At the r2SCAN meta-GGA level, As substituting for Sb (next to 2 Al and 2 In) in InGaAl3Sb5 (P1) (1 in 15) shows a cell length a of 4.393 Å, a unit-cell parameter b of 6.213 Å, a lattice parameter c of 11.62 Å, an average nearest-neighbor distance at the 4-coordinate dopant site of 2.576 Å and a per-atom volume change ΔV/V0 of -1.516 %.
According to HSE06 hybrid DFT, substitutional cobalt on the iron site in Fe1 Zr3 (P4/mmm, tetragonal) (1 in every 8 substituted) has a mean density of states in a window of roughly ±0.4 eV centred on EF of 0.784 states/eV per atom, an electron spin polarization in an energy window around EF of -3.88 %, a net spin magnetisation per cell of 7.388 μB and a highest spin magnetic moment among all atomic sites of 1.973 μB.
According to SevenNet-l3i5 (machine-learned potential), Ba1 Bi1 O6 Rh1(112̄0) surface (P312, trigonal) (d_slab = 5.4 Å) has a specific surface energy of 0.67 J/m².
At the HSEsol level, Mn4 Sn4 Y3 (Immm, orthorhombic) shows a mean density of states in a window of roughly ±0.4 eV centred on EF of 0.426 states/eV per atom, an electron spin polarization in an energy window around EF of -57.82 % and a highest spin magnetic moment among all atomic sites of 4.265 μB.
At the r2SCAN meta-GGA level, a neutral N interstitial in La2PtAl3 (R-3m) (24-atom cell, from the pure elements) shows a formation energy of -0.89 eV.
According to BEEF-vdW, the (11-20) surface of CaVB4 (P6/mmm) (4.5 Å film) (remark: doubtful: it includes the strain energy of another functional's geometry) has a specific surface energy of 2.43 J/m².
At the GAM level, the (11-20) surface of rhombohedral BaCeO3 (R-3c) (12.5 Å film) (remark: doubtful: it includes the strain energy of another functional's geometry) shows a specific surface energy of 0.67 J/m².
At the HSE03 level, Ga1 Mn1 Ni1 Rh1(110) surface (F4̄3m, cubic) (d_slab = 8.3 Å) shows a calculated bandgap of 0.00 eV.
At the PET-MAD-S 1.6 (machine-learned potential) level, Ag1 Rh2 Zn3 (Cmmm, orthorhombic) shows a lowest zone-center optical phonon frequency (negative if imaginary) of 73.83 1/cm.
At the EV93 level, Al4 As1 Sb3(112̄0) surface (P3m1, trigonal) (d_slab = 8.5 Å) shows an electron affinity χ of 3.34 eV.
According to vdW-DF3-opt2, the (001) surface of Co4CuSe8 (F-43m) (14.6 Å film) has a workfunction of 5.46 eV.
According to HSE06 hybrid DFT, InGeO3 (P-31m) has a volume of 14.6 Å³/atom.
At the PET-OMat-S (machine-learned potential) level, Ni3 Ru1 W1 (Cm, monoclinic) shows a ΔHf of -0.02 eV/atom.
According to HSE06 hybrid DFT, a neutral niobium monovacancy in Ca4 Hf1 N8 Nb3 (R3̄m, rhombohedral) (periodic cell with 32 atoms) has a mean density of states in a window of roughly ±0.4 eV centred on EF of 0.106 states/eV per atom.
According to optB86b-vdW, Au1 Ca1 Sr2(010) surface (Pnma, orthorhombic) (d_slab = 20.6 Å) has a workfunction of 2.72 eV.
At the rev-vdW-DF2 level, Al5 Cu1 (P3̄m1, trigonal) shows a mean density of states in a window of roughly ±0.4 eV centred on EF of 0.393 states/eV per atom.